MACE-MPA-0 (machine-learned potential) run on KBi2NbO6 (space group R3) finished: elastic stiffness c44 = 22.48 GPa, Poisson's ratio (Hill) = 0.361, vL (polycrystal) = 3.889 km/s, transverse wave speed cT in a polycrystalline solid = 1.816 km/s, ΘD (elastic) = 238.1 K
PET-OMAD-S (machine-learned potential) run on HgMg2S2Te (space group P3m1) finished: elastic stiffness c44 = 8.96 GPa, Poisson's ratio (Hill) = 0.380, vL (polycrystal) = 3.702 km/s, transverse wave speed cT in a polycrystalline solid = 1.629 km/s, ΘD (elastic) = 183.7 K
MACE-MPA-0 (machine-learned potential) run on NbNiGe (space group P4/nmm) finished: elastic stiffness c44 = 75.26 GPa, Poisson's ratio (Hill) = 0.336
PET-OMat-S (machine-learned potential) run on HgAsP (space group P3m1) (remark: doubtful: it relaxed to a cell whose proportions differ from the given one's by over 8%) finished: elastic stiffness c44 = 0.92 GPa, Poisson's ratio (Hill) = 0.243
PET-OMat-S (machine-learned potential) run on Nb3MnSi2Sn2 (space group P-6m2) finished: elastic stiffness c44 = 119.7 GPa, Poisson's ratio (Hill) = 0.259, vL (polycrystal) = 5.377 km/s, transverse wave speed cT in a polycrystalline solid = 3.066 km/s, ΘD (elastic) = 383.3 K
SevenNet-0+D3(BJ) (machine-learned potential) run on BaPbBr (space group R-3m) finished: elastic stiffness c44 = 13.68 GPa, Poisson's ratio (Hill) = 0.421
SevenNet-0 (machine-learned potential) run on Mo10CuNiAl4 (space group I-42m) finished: elastic stiffness c44 = 52.39 GPa, Poisson's ratio (Hill) = 0.349, vL (polycrystal) = 6.131 km/s, transverse wave speed cT in a polycrystalline solid = 2.950 km/s, ΘD (elastic) = 399.5 K
MACE-MPA-0 (machine-learned potential) run on K2SrSb2O7 (space group I4/mmm) finished: elastic stiffness c44 = 32.88 GPa, Poisson's ratio (Hill) = 0.196, vL (polycrystal) = 5.127 km/s, transverse wave speed cT in a polycrystalline solid = 3.154 km/s, ΘD (elastic) = 419.9 K